Task: estimate the HSE06 result for a Mg3RhAg2(10-10) slab [P-3m1, #164] (thickness t = 7.8 Å) (remark: doubtful: it includes the strain energy of another functional's geometry).
Answer: surface energy per unit area 1.21 J/m2

Task: estimate the PBEsol result for a Sc2GeSe(10-10) slab [R-3m, #166] (thickness t = 4.4 Å).
Answer: surface energy per unit area 1.16 J/m2

Task: estimate the r2SCAN result for a Cd3S2Te(0 1 0) slab [Imm2, #44] (thickness t = 6.4 Å).
Answer: surface energy per unit area 0.47 J/m2

Q: What does HSE12+SOC give for a Li2TlAsS4(1 0 0) slab [I-42m, #121] (thickness t = 13.2 Å) (remark: doubtful: it includes the strain energy of another functional's geometry)?
A: The surface energy per unit area is 0.23 J/m2.

Q: What does r2SCAN give for a Sc4RhAu2Ag(10-10) slab [R-3m, #166] (thickness t = 5.4 Å)?
A: The surface energy per unit area is 1.36 J/m2.

Q: What does EAM (force field) give for an AuAg(11-20) slab [P-6m2, #187] (thickness t = 7.1 Å)?
A: The surface energy per unit area is 1.13 J/m2.

Task: estimate the TM result for a TaFeGe(0 1 0) slab [Pnma, #62] (thickness t = 5.7 Å) (remark: doubtful: it includes the strain energy of another functional's geometry).
Answer: surface energy per unit area 2.88 J/m2

Q: What does PBEsol give for a CaScTiPt2(1 0 0) slab [I-4m2, #119] (thickness t = 10.9 Å)?
A: The surface energy per unit area is 1.42 J/m2.